BiRu₂Sb (space group Pmc2₁), superlattice period 1 + 1 / SevenNet-0 (machine-learned potential) / bulk modulus K: 120 GPa